DFT results

According to rVV10, HfZrS3Se [Pm] (+2% uniaxial strain along [001]) has an energy relative to the unstrained cell of 3.406 meV/atom and a uniaxial stress, positive in tension of 2.291 GPa. At the PBEsol+D3(BJ) level, tetragonal AgInTe2 (silver indium ditelluride) [I-42d, tetragonal] (under uniaxial strain of +0.75% in the [110] direction) shows an energy relative to the unstrained cell of 0.224 meV/atom and a uniaxial stress, positive in tension of 0.298 GPa. According to GGA-PBEsol, tetragonal ordered MgS0.8Te0.2 [I-4m2, tetragonal] ((001) in-plane biaxial strain of +1%) has an energy relative to the unstrained cell of 0.564 meV/atom and a mean in-plane stress, positive in tension of 0.363 GPa. According to rigid-ion Morse (force field), triclinic ZnTiO3 (zinc metatitanate) [P-1, triclinic] ((001) in-plane biaxial strain of +2%) has an energy relative to the unstrained cell of 4.209 meV/atom and a mean in-plane stress, positive in tension of 2.327 GPa. At the GFN1-xTB (tight binding) level, CaF2-type nickel disilicide (under uniaxial strain of +3% in the [110] direction) shows an energy relative to the unstrained cell of 0.554 meV/atom and a uniaxial stress, positive in tension of 0.474 GPa. At the PET-MAD-S 1.6+D3(BJ) (machine-learned potential) level, weberite-type La3TaO7 (under uniaxial strain of -2% in the [010] direction) shows an energy relative to the unstrained cell of 2.394 meV/atom and a uniaxial stress, positive in tension of -2.615 GPa. According to GGA-PBEsol, Mg2SSe [R-3m] (-0.5% biaxial strain in the (0001) plane) has an energy relative to the unstrained cell of 0.472 meV/atom and a mean in-plane stress, positive in tension of -0.778 GPa. At the r2SCAN meta-GGA level, zinc-blende CdS [F-43m] (-2% uniaxial strain along [110]) shows an energy relative to the unstrained cell of 1.740 meV/atom and a uniaxial stress, positive in tension of -0.994 GPa. At the r2SCAN-L level, wurtzite beryllium monoxide (+1.8% shear, axes [0001] and [1-100]) shows an energy relative to the unstrained cell of 0.996 meV/atom and a shear stress of 2.550 GPa. At the PET-OMAD-S+D3(BJ) (machine-learned potential) level, AgAlO2 [P63/mmc] (+2.25% uniaxial strain along [1-100]) shows an energy relative to the unstrained cell of 4.539 meV/atom and a uniaxial stress, positive in tension of 5.967 GPa. At the r2SCAN meta-GGA level, tetragonal In2Al3PAs4 [I-4m2, tetragonal] (+2.4% shear, axes [001] and [100]) shows an energy relative to the unstrained cell of 2.154 meV/atom and a shear stress of 1.178 GPa. According to rVV10, rhombohedral SnSb2S2Te2 [R3m, rhombohedral] (uniaxial ε_[1-100] = +2.4%, ε⊥ = 0) has an energy relative to the unstrained cell of 3.362 meV/atom and a uniaxial stress, positive in tension of 1.299 GPa.